Simulation summary

Tc2FeSn3 (space group Cmmm) / r²SCAN (remark: with spin-orbit coupling) / energy relative to competing phases 51 meV per atom
Y₂Mo₃O₁₂ (space group C2/c) / r²SCAN / mass per unit volume 4.80 g/cm^3 / energy relative to competing phases -16 meV per atom / energy of cohesion 6.21 eV/atom [observed: Y2Mo3O12 (tetragonal, P-421m): density 4.79 g/cm³]
Sr₃Cu₈Sn₄ (space group P6₃mc) / r²SCAN / formation energy from the elements -0.28 eV/atom
Ir₇MoN₁₆ (space group P1) / r²SCAN (remark: the magnetic order is undecided) / magnetization M 0.04 Bohr magnetons per atom
Ba₂HfO₄ (space group I4/mmm), O vacancy / the study of a defect in DD-RSH-CAM (on r2SCAN+rVV10's structures) / deepest defect level from the nearest band edge (DD-RSH-CAM) 2.43 eV / DD-RSH-CAM depth of the anion-vacancy donor level below the CBM 1.11 eV
Cu2InAlSe4 (space group I-4), (110) surface / r²SCAN / specific surface energy 0.88 J/m^2
Sc₂InN (space group Cmcm) / r²SCAN / K_0 107 GPa
SrCdGa₃ (space group I4̄m2) / r2SCAN+rVV10 / formation energy from the elements -0.44 eV/atom
Ti4Ga3C6 (space group P63/mmc) / HSE06 / calculated VBM–CBM gap 0.00 eV
Sc3Te2S2 (space group C2/m), neutral S vacancy, S-rich / r²SCAN / formation energy 4.85 eV
SrPb₃S₄ (space group R3̄m) / an optimally tuned hybrid (PBE-based, with a spin-orbit correction) / calculated band gap indirectness (E_dir − E_g) from the optimally tuned hybrid 0.00 eV
InTaS₂ (space group P6̄m2) / r2SCAN+rVV10 / average volume per atom 20.5 Å³/atom
In2GeSe4 (space group C2/m), (110) surface / r2SCAN+rVV10 / specific surface energy 0.37 J/m^2
HfSe₂S (space group P2₁/m) / HSE06 / average volume per atom 24.1 Å³/atom
SrHgS₂ (space group R3̄m) / r²SCAN / ε_∞ (r2SCAN) 3.91
MgHg₂Cd₂Te₅ (space group C2) / r²SCAN / modulus of rigidity 14 GPa / elastic modulus 37 GPa